DFT results

We ran GGA-PBEsol on Ti2NbVN4 [Pmmm] ((001) in-plane biaxial strain of -3%, no out-of-plane cell relaxation) and found that its DOS within ~0.2 eV of EF is 0.509 states/eV per atom, its energy relative to the unstrained structure is 43.37 meV per atom and its average of the two in-plane principal stresses (tension taken as positive) is -25.98 GPa.
When GeV2C2Sn [P3m1] is calculated with revPBE, the DOS within ~0.2 eV of EF is 0.776 states/eV per atom.
When MnP-type NiGe ((001) in-plane biaxial strain of -3.6%, no out-of-plane cell relaxation) is calculated with GGA-PBE, the DOS within ~0.2 eV of EF is 0.331 states/eV per atom, the energy relative to the unstrained structure is 38.66 meV per atom and the average of the two in-plane principal stresses (tension taken as positive) is -13.65 GPa.
When TaNbSe8 [P422] (under biaxial strain of +0.8% in the (001) plane) is calculated with GGA-PBE, the DOS within ~0.2 eV of EF is 0.266 states/eV per atom, the energy relative to the unstrained structure is 1.066 meV per atom and the average of the two in-plane principal stresses (tension taken as positive) is 0.957 GPa.
We ran GGA-PBE on In2AlP2Sb [P3m1] (cell parameters taken from In2AlAs2Sb) (remark: doubtful) and found that its DOS within ~0.2 eV of EF is 0.055 states/eV per atom.
We ran PBE+D4 on Na5PF2 [P4/mmm] (at a pressure of 9 GPa) (remark: doubtful) and found that its DOS within ~0.2 eV of EF is 0.100 states/eV per atom.
We ran WC+SOC on NaCl-type HfC and found that its DOS within ~0.2 eV of EF is 0.136 states/eV per atom.
We ran GGA-PBEsol on Ta2MnFe [P4/mmm] and found that its DOS within ~0.2 eV of EF is 0.661 states/eV per atom, its average band velocity magnitude at EF is 3.680 10⁵ m/s, its spin polarisation of the electronic states near the Fermi level is 57.74 % and its largest local spin magnetic moment μ_spin is 0.939 μ_B.
We ran GGA-PBE on WPdSi [I4mm] and found that its DOS within ~0.2 eV of EF is 0.924 states/eV per atom and its average band velocity magnitude at EF is 3.184 10⁵ m/s.
We ran GGA-PBE on Ta3W2Ru5 [P2/m] (under biaxial strain of +1% in the (001) plane) and found that its DOS within ~0.2 eV of EF is 0.607 states/eV per atom and its average of the two in-plane principal stresses (tension taken as positive) is 3.643 GPa.
When cubic perovskite BaRuO3 is calculated with AM05, the DOS within ~0.2 eV of EF is 0.775 states/eV per atom, the spin polarisation of the electronic states near the Fermi level is 5.25 % and the largest local spin magnetic moment μ_spin is 0.695 μ_B.
We ran LDA on ZrTi4N5 [R-3m] (+1.6% biaxial strain in the (0001) plane, other dimensions held) and found that its DOS within ~0.2 eV of EF is 0.405 states/eV per atom, its energy relative to the unstrained structure is 10.22 meV per atom and its average of the two in-plane principal stresses (tension taken as positive) is 10.57 GPa.
We ran LAK on CaBGeN [P4/nmm] and found that its DOS within ~0.2 eV of EF is 0.148 states/eV per atom.
We ran WC on Na6CSe [Pmmm] and found that its DOS within ~0.2 eV of EF is 0.294 states/eV per atom.
We ran r²SCAN on Mo3Al [Immm] (under +4.5% shear between [010] and [001]) and found that its DOS within ~0.2 eV of EF is 0.716 states/eV per atom, its average band velocity magnitude at EF is 3.905 10⁵ m/s, its energy relative to the unstrained structure is 7.425 meV per atom and its shearing stress (τ) is 3.388 GPa.
We ran vdW-DF-cx on TaNbN2 [Imm2] and found that its DOS within ~0.2 eV of EF is 0.072 states/eV per atom.